NaSb3O4Br2 [Amm2]
functional: GGA-PBEsol
remark: without LO-TO splitting
top zone-centre optical mode: 546 cm⁻¹

Mg2SbN3 [C2/c]
functional: revM06
volume per atom: 12 Å³ per atom

Zr2Ti2Ru3N7 [R3m]
functional: HSE06
average DOS within approximately ±0.4 eV of the Fermi level: 0.117 states/eV per atom

GdAg2In [Pm-3m]
functional: mBEEF
remark: doubtful: it includes the strain energy of another functional's geometry
energy relative to the ordered Fm-3m structure: 152.4 meV/atom

Ta3C4 [Immm]
functional: r²SCAN
remark: doubtful: the cell's symmetry or starting geometry may have kept it from a lower structure
theoretical density: 13.44 g cm⁻³
mean NN distance: 1.992 Å
length of lattice vector a: 2.943 Å
cell parameter along the b axis: 3.834 Å
lattice parameter c: 12.94 Å
mean first-shell distance at the C site: 2.047 Å

SrPd2AsP3 [Imm2], +1.6% biaxial strain in the (010) plane, other dimensions held
functional: r²SCAN
average DOS within approximately ±0.2 eV of the Fermi level: 0.189 states/eV per atom
E_strain: 6.811 meV/atom
mean biaxial stress (tension positive): 3.178 GPa

W2MoCo2Si4 [P3m1]
functional: optB86b-vdW
average DOS within approximately ±0.2 eV of the Fermi level: 0.318 states/eV per atom

CsNaZnS2 [C2/c], +3% uniaxial strain along [100]
functional: MACE-MPA-0+D3(BJ) (machine-learned potential)
E_strain: 1.249 meV/atom
uniaxial stress (+ tensile, − compressive): 0.528 GPa

AlGa [R-3m], ε_biax = -1% in the (0001) plane
functional: OFR2
average DOS within approximately ±0.2 eV of the Fermi level: 0.390 states/eV per atom
mean Fermi speed: 14.07 10⁵ m/s

inverse perovskite Sc3InN, +1.5% [001] uniaxial strain
functional: HSE06
average DOS within approximately ±0.2 eV of the Fermi level: 0.398 states/eV per atom

As2Se3S [Cm]
functional: HSE06+D3
remark: doubtful: the result may have an error that comes from the set-up or the analysis
mean first-shell distance at the As site: 2.532 Å

TiFeRhGe [F-43m], keeping the MnFeRhGe lattice
functional: WC
average DOS within approximately ±0.2 eV of the Fermi level: 0.549 states/eV per atom
mean Fermi speed: 2.055 10⁵ m/s
spin polarization ratio near the Fermi energy: 96.23 %
largest local spin magnetic moment μ_spin: 0.910 μ_B

BeCu2SnSe4 [Ama2]
functional: LDA
calculated band gap Eg: 0.0 eV

W2ReSSe5 [Cm]
functional: LAK
average DOS within approximately ±0.2 eV of the Fermi level: 0.426 states/eV per atom

PdNiAu6 [I4/mmm], ε_biax = +1% in the (001) plane
functional: LDA
average DOS within approximately ±0.2 eV of the Fermi level: 0.474 states/eV per atom

Au7Ni [I4/mmm]
functional: PET-OMat-S (machine-learned potential)
G_Hill: 15.23 GPa
E_VRH: 44.10 GPa
C11: 152.0 GPa
C12: 133.0 GPa
C13: 136.2 GPa
C33: 151.6 GPa

ZrTiIr6 [Fm-3m], -0.8% uniaxial strain along [001]
functional: revTPSS
average DOS within approximately ±0.2 eV of the Fermi level: 0.725 states/eV per atom

C2H12Ga2N2 [P21/c], shear strain of +0.75% between the [001] and [010] directions
functional: r2SCAN+D3(BJ)
E_strain: 0.064 meV/atom
shear stress: 0.034 GPa

Li2Pt2Ga [Immm]
functional: PET-MAD-S 1.6 (machine-learned potential)
compression modulus: 71 GPa

LiCdInSe3 [Cm]
functional: TASK
remark: doubtful
mh* (harmonic average over directions): 0.605 m_e

HfCoIn5 [P4/mmm]
functional: GGA-PBEsol
formation energy per atom: -0.1 eV atom⁻¹

ZnSnS3 [R-3]
functional: rev-vdW-DF2
volume per atom: 22 Å³ per atom

AgCuIn2S4 [I-42m], shear strain of +1.12% between the [001] and [110] directions
functional: HSE06
calculated band gap Eg: 1.2 eV

4H-Ag
functional: OFR2
average DOS within approximately ±0.2 eV of the Fermi level: 0.271 states/eV per atom
mean Fermi speed: 13.81 10⁵ m/s

ZnGa2SnO6 [R3], +2% [11-20] uniaxial strain
functional: r²SCAN
mh* (harmonic average over directions): 1.972 m_e
E_strain: 3.229 meV/atom
uniaxial stress (+ tensile, − compressive): 4.865 GPa

TaNbRu4 [P-3m1], keeping the TaNbCo4 lattice
functional: HSE06
average DOS within approximately ±0.4 eV of the Fermi level: 0.716 states/eV per atom

NaLiZnS2 [P3m1], -0.75% biaxial strain in the (0001) plane
functional: HSE06
volume per atom: 18 Å³ per atom

NbAuGa [P-6m2]
functional: PET-MAD-S 1.6 (machine-learned potential)
C44: 74.24 GPa
highest zone-center phonon frequency of the computed cell: 217.8 cm⁻¹
VRH Poisson's ratio: 0.347
longitudinal wave velocity of the polycrystalline aggregate: 4.558 km/s
vt (polycrystal): 2.205 km/s
Debye temperature from elastic constants: 288.4 K

LaTlS2 [R-3m], on the lattice of ErTlS2
functional: HSE06
calculated band gap Eg: 2.1 eV

FeAg3 [Pm-3m]
functional: LDA
remark: not the ground state
volume per atom: 15 Å³ per atom

Ag2CeN2 [P-3m1], ε_biax = -1.2% in the (0001) plane
functional: r²SCAN
volume per atom: 15 Å³ per atom

Rh5Au [P4/mmm], on the lattice of Rh5Ni
functional: r2SCAN-L
average DOS within approximately ±0.2 eV of the Fermi level: 1.199 states/eV per atom